Simulation summary

Q: What does DFT-r2SCAN give for SrTcO3 in Cmc21?
A: The cell volume per atom is 12.6 Å³/atom.